Computed values

[DFT (r2SCAN)] BiAuAs (space group P2_13): density of electronic states g(E) within roughly 0.4 eV on either side of the Fermi level = 0.418 states/eV per atom
[WC] In3Pd2 (space group P-3m1), Pb_In (6-fold site), 3.7% Pb-doped: density of electronic states g(E) within roughly 0.4 eV on either side of the Fermi level = 0.291 states/eV per atom
[DFT (r2SCAN)] hcp metallic silver, Zr_Ag, on 1 of 36 sublattice sites: density of electronic states g(E) within roughly 0.4 eV on either side of the Fermi level = 0.328 states/eV per atom
[DFT (r2SCAN)] Sn5Ge8Si (space group Imm2): density of electronic states g(E) within roughly 0.4 eV on either side of the Fermi level = 0.066 states/eV per atom
[DFT (LDA)] Cu2MnMgS4 (space group I-42m), In_Cu, on 1 of 8 sublattice sites: density of electronic states g(E) within roughly 0.4 eV on either side of the Fermi level = 0.342 states/eV per atom, near-EF spin polarization = 91.46 %, total magnetic moment per cell = 14.01 μ_B, largest local magnetic moment (spin contribution) = 3.438 μ_B
[DFT (LDA)] IrGe4 (space group P3_121), Sb_Ir, on 1 of 6 sublattice sites: density of electronic states g(E) within roughly 0.4 eV on either side of the Fermi level = 0.302 states/eV per atom
[r2SCAN+SOC] Zn2AlTe4 (space group P-42m), Sn substituting for Al, 1 in 4: density of electronic states g(E) within roughly 0.4 eV on either side of the Fermi level = 0.453 states/eV per atom
[r2SCAN+SOC] PdCuTa10 (space group P-1): density of electronic states g(E) within roughly 0.4 eV on either side of the Fermi level = 0.796 states/eV per atom, ΔE_mix vs. C2/m Ta5Cu and C2/m Ta5Pd = 5.370 meV/atom
[r2SCAN+rVV10] Sr3Fe2CoO9 (space group P-3m1), Ca substituting for Sr (site 2 of 2), 1 in 9: density of electronic states g(E) within roughly 0.4 eV on either side of the Fermi level = 0.238 states/eV per atom, near-EF spin polarization = -32.28 %, total magnetic moment per cell = 29.16 μ_B, largest local magnetic moment (spin contribution) = 3.096 μ_B
[DFT (PBEsol)] Pd5ScS (space group P4/mmm), neutral Vac_S, 28 atoms per supercell: density of electronic states g(E) within roughly 0.4 eV on either side of the Fermi level = 0.357 states/eV per atom
[HISS] SrCa2Ga2 (space group P4/mbm), neutral Ca-on-Sr antisite, 30-atom cell: density of electronic states g(E) within roughly 0.4 eV on either side of the Fermi level = 0.538 states/eV per atom
[r2SCAN+SOC] Mo2Nb2C3 (space group C2/m): density of electronic states g(E) within roughly 0.4 eV on either side of the Fermi level = 0.407 states/eV per atom
[HSE12s] Mg5Ca2As3N2 (space group I4/mmm): density of electronic states g(E) within roughly 0.4 eV on either side of the Fermi level = 0.448 states/eV per atom
[AM05] NbTa2ZrN4 (space group P-6m2), neutral Vac_Nb, 32 atoms per supercell: density of electronic states g(E) within roughly 0.4 eV on either side of the Fermi level = 0.340 states/eV per atom
[DFT (r2SCAN)] Al4Au3MgCa2 (space group P-4m2), neutral H_i, 30 atoms per supercell: density of electronic states g(E) within roughly 0.4 eV on either side of the Fermi level = 0.435 states/eV per atom
[DFT (r2SCAN)] Fe3MnN4 (space group I-42m), neutral Fe_Mn, 32 atoms per supercell: density of electronic states g(E) within roughly 0.4 eV on either side of the Fermi level = 0.692 states/eV per atom
[hybrid DFT (HSE06)] Ni2Pt2FeMn (space group P1): density of electronic states g(E) within roughly 0.4 eV on either side of the Fermi level = 0.304 states/eV per atom, largest local magnetic moment (spin contribution) = 4.357 μ_B
[DFT (r2SCAN)] Sc4CSb2 (space group I4/mmm), Bi substituting for Sb, 1 in 10: density of electronic states g(E) within roughly 0.4 eV on either side of the Fermi level = 0.733 states/eV per atom
[hybrid DFT (HSE06)] Sn4Zn3CuBa2 (space group C222), Bi_Sn (site 1 of 3), on 1 of 12 sublattice sites: density of electronic states g(E) within roughly 0.4 eV on either side of the Fermi level = 0.278 states/eV per atom
[hybrid DFT (HSE06)] NbMn2S6, O substituting for S (next to 1 Mn and 2 Nb) in a sheet, 1 in 18 (remark: doubtful: the cell isn't fully relaxed): density of electronic states g(E) within roughly 0.4 eV on either side of the Fermi level = 0.046 states/eV per atom, near-EF spin polarization = 29.51 %, total magnetic moment per cell = 17 μ_B, largest local magnetic moment (spin contribution) = 3.853 μ_B
[DFT (PBEsol)] Ga2Ni4ZrLa (space group P-6m2), Pb_Ga, on 1 of 8 sublattice sites: density of electronic states g(E) within roughly 0.4 eV on either side of the Fermi level = 0.706 states/eV per atom
[M06-SX] Cu3MgCa2As4 (space group P-4m2), Au_Cu (4-fold site), on 1 of 12 sublattice sites: density of electronic states g(E) within roughly 0.4 eV on either side of the Fermi level = 0.074 states/eV per atom
[PBEsol+D3(BJ)] germanium(II) sulfide (space group Cmcm): density of electronic states g(E) within roughly 0.4 eV on either side of the Fermi level = 0.074 states/eV per atom
[DFT (PBEsol)] NiPt4Ba2Ge3 (space group P-4m2), neutral Vac_Pt (site 1 of 3), 30 atoms per supercell: density of electronic states g(E) within roughly 0.4 eV on either side of the Fermi level = 0.776 states/eV per atom